First-principles data

Within r²SCAN, orthorhombic Ag3Br4Rb in Pmn2_1, No. 31 is found to have a net magnetic moment of 0.00 μB per atom.
Within r²SCAN, rhombohedral B2K2O13S3 in R32, No. 155 is found to have a density of 2.32 g/cm³, an energy above competing phases of 55 meV/atom and a cohesive energy of 4.84 eV/atom.
rhombohedral Au2PdPt in R-3m, No. 166 was studied in r²SCAN, where its net magnetic moment equals 0.00 μB per atom.
Li3Ir2Si6 in P3m1 was studied in r²SCAN, where its volume equals 15.3 Å³ per atom.